When NaCaCu₂N₂ (space group P4̄m2) is calculated with r2SCAN (remark: the magnetic order is undecided), the maximum local magnetic moment is 0.25 μB, the magnetisation μ0M is 0.13 T, the absolute spin polarisation at the Fermi level is 94 % and the E(lowest non-FM order) − E(FM) is 1.5 meV per magnetic atom. When antiperovskite La₃InO (space group Pm3̄m) is calculated with r2SCAN (remark: the magnetic order is undecided), the maximum local magnetic moment is 0.02 μB, the magnetisation μ0M is 0.02 T, the absolute spin polarisation at the Fermi level is 6 % and the E(lowest non-FM order) − E(FM) is 1 meV per magnetic atom.